* clean (110) surface of tungsten, surface W atom (bonded to H and 10 W; level with the adsorbate-free surface's top heavy atom; one of 2 alike) beside the adsorbed product of the step B2H6 → H* + B2H5* (B2H6 dissociates at its B-H bond), θ = 0.88 nm⁻²: r2SCAN+rVV10 (remark: the product may have lower forms) tungsten–hydrogen bond length 1.92 Å, smallest bond length d(W–W) 2.68 Å, maximum bond distance r_max(W–W) 3.16 Å